At the r2SCAN (VASP, relaxed) level, S migration along the Ge(Si¹⁺ site)–Po(O site)–Ge(Si⁴⁺ site) path at the Si(111)/SiO2 interface (model C, across 30, Si–O–Si angle 144°) shows a hop reaction energy (EFS − EIS) of 0.398 eV and a hopping barrier of 1.12 eV. At the PET-MAD (a learned potential) level, O adsorbed on monolayer Pd on Mo/V(110) under +2% strain shows an O adatom adsorption energy (1/4 ML) of -1.63 eV, a differential O chemisorption energy (1/4 → 1/2 ML) of -0.723 eV, an E_ads(O) from 1/2 to 1 ML of 0.329 eV and a perpendicular stretch frequency ν⊥ of O adatoms at 1/4 ML of 464 cm⁻¹. At the a tunnelling model on r2SCAN (VASP, relaxed) level, the B impurity occupying Si site 11 in the amorphous Ti0.50Si0.50 contact film on Si (sample 7, neighbouring atoms: 7 Ti and 2 Si) shows a base-10 logarithm of the contact resistivity in Ω·cm² of -8.85. At the r2SCAN (our DFT code) level, the Co Σ5(210) grain boundary with F at interstitial site 1 shows an energy of segregation per defect of -1.32 eV and a grain boundary energy (GBE) of -0.0726 J/m2. According to r2SCAN (CP2K, on a learned potential's structure), the O-doped Σ3(112) Mo grain boundary (2-fold supercell, one O in interstice 2, one substituting for Mo at the compact site) has a RA of 0.7977 fΩ m². At the PET-MAD (a learned potential) level, O adsorbed on monolayer Mg on Au/Pt(111) under +8.2% strain shows an O adatom adsorption energy (1/4 ML) of -5.28 eV, a differential O chemisorption energy (1/4 → 1/2 ML) of -5.26 eV, an E_ads(O) from 1/2 to 1 ML of -4.35 eV and a perpendicular stretch frequency ν⊥ of O adatoms at 1/4 ML of 352 cm⁻¹. According to r2SCAN meta-GGA, a Σ5(310) copper grain boundary with sulfur segregated to interstitial site 1 in a 2-fold supercell has an energy of segregation per defect of -0.739 eV, a grain boundary energy (GBE) of 0.676 J/m2, a grain boundary expansion of 0.595 Å and a RA of 0.4554 fΩ m². According to r2SCAN (our DFT code, relaxing), the Cu Σ3(111) GB with interstitial C (site 3) and two Cu vacancies (large-volume and small-volume sites) in a 3× supercell has an energy of segregation per defect of -0.276 eV, a grain boundary energy (GBE) of 1.47 J/m2, a grain boundary expansion of 1.20 Å and a RA of 0.4868 fΩ m². At the PET-MAD (a learned potential) level, a Σ3(112) grain boundary in Mo with C in hole 3 and S for its tight atom shows an energy of segregation per defect of -0.829 eV, a grain boundary energy (GBE) of -1.59 J/m2 and a grain boundary expansion of 1.09 Å. At the LDA (SIESTA, unrelaxed, minimal basis) level, a (11-23) grain boundary in Ru with O in hole 1 and O in hole 2 shows a RA of 0.5088 fΩ m². According to LDA (SIESTA, unrelaxed, minimal basis), a (10-13) grain boundary in Ru with C in hole 1 has a RA of 0.2764 fΩ m². At the r2SCAN (VASP, relaxed) level, S substituting for Ge at the contact between amorphous Ti0.33(Si,Ge)0.67 and Si0.5Ge0.5 (sample 1, atomic layer 1, site 4, coordinated by 4 Ge) shows a segregation energy E_seg from the bulk of -1.47 eV, a shift in the Schottky barrier for electrons of -0.500 eV and an extra volume due to the impurity atom of 1.33 Å³. At the HSE06+SOC level, sample 3 of the a-Ti0.33(Si,Ge)0.67/Si0.5Ge0.5 contact stack with B in place of Si in the amorphous layer (site 10, coordination shell of 5 Ti, 2 Ge and 2 Si) shows a segregation energy E_seg from the bulk of -0.566 eV and a shift in the Schottky barrier for electrons of -0.0146 eV. According to a tunnelling model on r2SCAN (VASP, relaxed, force limit: 0.01), Sn for Si in plane 4 (site 1, with 4 Si as neighbours) at a contact of amorphous Mo0.33Si0.67 on Si, sample 3 has a base-10 logarithm of the contact resistivity in Ω·cm² of -8.93. According to LDA (CP2K, unrelaxed, basis: double-ζ polarised), a Σ13(510) grain boundary in Mo with S in hole 1 has a RA of 0.7311 fΩ m². At the r2SCAN (VASP, relaxed, k points: 4, spin orbit: False) level, sample 4 of silicon contacted by amorphous Ni0.50Si0.50 with the Si atom at site 1 of plane 1 (adjacent to 1 Ni and 3 Si) replaced by Sb shows a segregation energy E_seg from the bulk of -0.995 eV, a shift in the Schottky barrier for electrons of -0.276 eV and an extra volume due to the impurity atom of 6.76 Å³. According to r2SCAN (VASP, relaxed), Ga substituting for Si in plane 5 (site 1, 4 Si neighbors) at the a-Ti0.50Si0.50/Si interface, sample 7 has a segregation energy E_seg from the bulk of -0.351 eV, a shift in the Schottky barrier for electrons of 0.864 eV and an extra volume due to the impurity atom of 0.769 Å³. According to r2SCAN (VASP, relaxed), Sn for Ge in plane 2 (site 4, with 1 Ti, 3 Ge and 1 Si as neighbours) at a contact of amorphous Ti0.33(Si,Ge)0.67 on Si0.5Ge0.5, sample 4 has a segregation energy E_seg from the bulk of -0.0111 eV, a shift in the Schottky barrier for electrons of -0.0131 eV and an extra volume due to the impurity atom of 6.19 Å³. According to HSE06+SOC, an amorphous Ti0.62(Si,Ge)0.38 contact to Si0.5Ge0.5 with Ga replacing Ge at film site 6 (neighbors: 7 Ti + 2 Si, sample 4) has a segregation energy E_seg from the bulk of -0.418 eV and a shift in the Schottky barrier for electrons of -0.0207 eV. According to a tunnelling model on HSE06 (our DFT code, unrelaxed), As_i in the a-Ti0.50Si0.50 layer of a contact to Si (site 3, coordination 2 Ti + 6 Si, sample 6) has a base-10 logarithm of the contact resistivity in Ω·cm² of -9.26. At the the mean of r2SCAN and BEEF-vdW level, atomic oxygen on a -2.6% strained Be(0001) surface (remark: the structure didn't stay intact) shows an O adatom adsorption energy (1/4 ML) of -3.74 eV, a differential O chemisorption energy (1/4 → 1/2 ML) of -3.21 eV, an E_ads(O) from 1/2 to 1 ML of -0.32 eV, a work function shift at 1/4 ML coverage of 0.35 eV and a swap energy of the two topmost layers of the oxygen-covered surface of 0.00 eV per atom. According to r2SCAN (VASP), O2 on O-covered Rh(111) (θO = 1/4 ML) has an E_act (O2 diss.) of 0.00 eV, an adsorption energy of dissociatively adsorbed O2 of -2.88 eV and an electron work function prior to the arrival of O2 of 5.70 eV. According to PET-MAD (a learned potential), the Σ = 11 (113) boundary in rhodium with hydrogen segregated to the large-volume substitutional site has an energy of segregation per defect of -0.173 eV, a grain boundary energy (GBE) of 0.196 J/m2 and a grain boundary expansion of 0.266 Å. At the PET-MAD (a learned potential) level, oxygen adsorbed on a single atomic layer of osmium on tungsten (110) subjected to -2% strain shows an O adatom adsorption energy (1/4 ML) of -3.76 eV, a differential O chemisorption energy (1/4 → 1/2 ML) of -3.12 eV, an E_ads(O) from 1/2 to 1 ML of -2.66 eV and a perpendicular stretch frequency ν⊥ of O adatoms at 1/4 ML of 487 cm⁻¹. At the RPA (GPAW) level, oxygen on a monolayer of Ni on Ir(111) at -2% strain shows an O adatom adsorption energy (1/4 ML) of -2.47 eV, a differential O chemisorption energy (1/4 → 1/2 ML) of -1.86 eV and an E_ads(O) from 1/2 to 1 ML of -0.677 eV. At the r2SCAN (VASP, relaxed) level, Sb_Ge at the a-Ni0.50(Si,Ge)0.50/Si0.5Ge0.5 interface (layer 3, site 4, neighbors: 4 Si, sample 2) shows a segregation energy E_seg from the bulk of -0.691 eV, a shift in the Schottky barrier for electrons of -0.600 eV and an extra volume due to the impurity atom of 7.83 Å³. At the PET-MAD (a learned potential) level, a (10-13) grain boundary in Ru, second form, with O for its roomy atom and S for its tight atom shows an energy of segregation per defect of -0.764 eV, a grain boundary energy (GBE) of -0.182 J/m2 and a grain boundary expansion of 1.24 Å. At the PET-MAD (a learned potential) level, O hopping along Si³⁺-O-Si⁴⁺ at a Si(111)/SiO2 interface, model A (across 44: Si-O-Si 168°) shows a hop reaction energy (EFS − EIS) of 0.000 eV and a hopping barrier of 0.671 eV. At the r2SCAN meta-GGA level, S for Si in plane 1 (site 3, with 6 Ti and 2 Si as neighbours) at a contact of amorphous Ti0.50Si0.50 on Si, sample 11 shows an extra volume due to the impurity atom of 4.49 Å³, an energy retained once the dopant has been removed of 1.20 eV and a magnitude of the volume change remaining once the dopant is removed of 0.14 Å³. At the PET-MAD (a learned potential) level, Sb hopping along Si³⁺-O-Si⁴⁺ at a Si(110)/SiO2 interface, model A (across 19: Si-O-Si 143°) at -1.2% strain shows a ΔEf referenced to the same atom in the Si crystal of 4.66 eV, a hop reaction energy (EFS − EIS) of -1.97 eV and a hopping barrier of 0.0564 eV. At the r2SCAN meta-GGA level, In for Si in plane 2 (site 4, with 1 Ti and 4 Si as neighbours) at a contact of amorphous Ti0.50Si0.50 on Si, sample 19 shows an extra volume due to the impurity atom of 7.42 Å³, an energy retained once the dopant has been removed of 0.00047 eV and a magnitude of the volume change remaining once the dopant is removed of 0.0089 Å³. At the r2SCAN (VASP) level, O/Re(0001) shows an O adatom adsorption energy (1/4 ML) of -3.76 eV, a differential O chemisorption energy (1/4 → 1/2 ML) of -3.69 eV, a work function shift at 1/4 ML coverage of 0.16 eV and a perpendicular stretch frequency ν⊥ of O adatoms at 1/4 ML of 564 cm⁻¹.